Simulation summary

Mn₂CoKO₆ in P3̄1m, temperature: 300 by DFT-HSE06 → share of the heat-carrying phonons' scattering that is by four-phonon collisions at 300 K by the Boltzmann equation in HSE06 8.8 %, free path beyond which half of the heat is carried at 300 K by the Boltzmann equation in HSE06 35.2 nm
gadolinium pyrosilicate (Gd₂Si₂O₇) in C2/m, temperature: 300 by DFT-HSE06 → share of the heat-carrying phonons' scattering that is by four-phonon collisions at 300 K by the Boltzmann equation in HSE06 13.2 %, free path beyond which half of the heat is carried at 300 K by the Boltzmann equation in HSE06 43.3 nm
LuVB₂O₆ in R3̄, temperature: 300, grain: 50 by DFT-HSE06 → share of the heat-carrying phonons' scattering that is by four-phonon collisions at 300 K by the Boltzmann equation in HSE06 3.8 %, free path beyond which half of the heat is carried at 300 K by the Boltzmann equation in HSE06 78.4 nm, share of the lattice thermal conductivity in HSE06 at 300 K that is left in grains of 50 nm 46 %
Pt₂CuCaO₆ in Cmmm, temperature: 300 by DFT-HSE06 → share of the heat-carrying phonons' scattering that is by four-phonon collisions at 300 K by the Boltzmann equation in HSE06 4.7 %, free path beyond which half of the heat is carried at 300 K by the Boltzmann equation in HSE06 144.4 nm
MnNiF₆ in R3̄, temperature: 300 by DFT-HSE06 → share of the heat-carrying phonons' scattering that is by four-phonon collisions at 300 K by the Boltzmann equation in HSE06 15.1 %, free path beyond which half of the heat is carried at 300 K by the Boltzmann equation in HSE06 22.3 nm
thiospinel Sc₂MnS₄, temperature: 300 by DFT-HSE06 → share of the heat-carrying phonons' scattering that is by four-phonon collisions at 300 K by the Boltzmann equation in HSE06 5.9 %, free path beyond which half of the heat is carried at 300 K by the Boltzmann equation in HSE06 129.0 nm
Ni₁₀Ge₃O₁₆ in R3̄m, temperature: 300 by DFT-HSE06 → share of the heat-carrying phonons' scattering that is by four-phonon collisions at 300 K by the Boltzmann equation in HSE06 3.1 %, free path beyond which half of the heat is carried at 300 K by the Boltzmann equation in HSE06 107.0 nm
AlCr₄ in R3̄m, temperature: 300 by DFT-HSE06 → share of the heat-carrying phonons' scattering that is by four-phonon collisions at 300 K by the Boltzmann equation in HSE06 7.0 %, free path beyond which half of the heat is carried at 300 K by the Boltzmann equation in HSE06 53.7 nm